{"compound": "cotunnite-type ZrO2", "space_group": "Pnma, #62", "system": "temperature: 600", "method": "Boltzmann equation in PET-MAD (on a structure that the potential relaxed and DFT didn't)", "MFP below which phonons contribute 50% of κ_lat at 600 K (ML potential, BTE) [nm]": 2.4}
{"compound": "La2MgTiO6", "space_group": "P21/m", "method": "r2SCAN, of the electrons alone, at long wavelengths", "index of refraction (n)": 2.208, "optical birefringence": 0.043}
{"compound": "K3NbO4", "space_group": "P63mc", "method": "r2SCAN", "bulk modulus B [GPa]": 32}
{"compound": "SmBi(PO4)2", "space_group": "P21", "method": "r2SCAN", "electronic contribution to the dielectric constant": 3.73, "lowest optic-mode frequency ω_opt,min [cm^-1]": 63, "highest Γ-point phonon frequency including LO–TO splitting [cm^-1]": 1170, "spectral width with ε′ < 0 between 770 and 1250 cm⁻¹ [cm^-1]": 7}